Computed values

[r²SCAN] CuNi2Te4 (Fd-3m): DOS(EF) (with SOC) = 0.49 per eV per atom